{"compound": "In₂GaAlO₆", "space_group": "P-6m2, No. 187", "system": "-1.5% biaxial strain parallel to (0001)", "method": "DFT (PBE)", "out-of-plane strain normal to (0001) [%]": 1.327}
{"compound": "ScZnInO₄", "space_group": "R3m, No. 160", "system": "+1% biaxial strain parallel to (0001)", "method": "DFT (PBE)", "out-of-plane strain normal to (0001) [%]": -0.818}
{"compound": "CoMnO₃", "space_group": "R-3, No. 148", "system": "-0.8% biaxial strain parallel to (0001)", "method": "DFT (PBEsol)", "remark": "not the ground state", "out-of-plane strain normal to (0001) [%]": 0.794}
{"compound": "Li₄PCl", "space_group": "R-3m, No. 166", "system": "-4.5% biaxial strain parallel to (0001)", "method": "DFT (PBEsol)", "out-of-plane strain normal to (0001) [%]": 1.770}
{"compound": "CaGa₂P₂", "space_group": "P6₃/mmc, No. 194", "system": "+2.4% biaxial strain parallel to (0001)", "method": "DFT (PBE)", "out-of-plane strain normal to (0001) [%]": -1.202}
{"compound": "Ba₄Nb₂O₉", "space_group": "P6₃/m, No. 176", "system": "+1.6% biaxial strain parallel to (0001)", "method": "DFT (PBEsol)", "out-of-plane strain normal to (0001) [%]": -1.772}
{"compound": "Cd₂TiGeO₆", "space_group": "R3, No. 146", "system": "-1% biaxial strain parallel to (0001)", "method": "DFT (PBE)", "out-of-plane strain normal to (0001) [%]": 0.913}
{"compound": "ordered Mg₀.₁₂₅Zn₀.₈₇₅S", "space_group": "P3m1, No. 156", "system": "+3% biaxial strain parallel to (0001)", "method": "DFT (PBE)", "out-of-plane strain normal to (0001) [%]": -1.827}
{"compound": "Ni₂Al₅", "space_group": "R-3m, No. 166", "system": "+0.8% biaxial strain parallel to (0001)", "method": "DFT (LDA)", "out-of-plane strain normal to (0001) [%]": -0.407}
{"compound": "YCo₃", "space_group": "R-3m, No. 166", "system": "-0.8% biaxial strain parallel to (0001)", "method": "DFT (PBEsol)", "out-of-plane strain normal to (0001) [%]": 0.740}
{"compound": "Ba₃FeN₃", "space_group": "P6₃/m, No. 176", "system": "-1.5% biaxial strain parallel to (0001)", "method": "DFT (PBEsol)", "out-of-plane strain normal to (0001) [%]": 1.032}
{"compound": "Zn₃InAlO₆", "space_group": "R3m, No. 160", "system": "+1% biaxial strain parallel to (0001)", "method": "DFT (r2SCAN)", "out-of-plane strain normal to (0001) [%]": -0.837}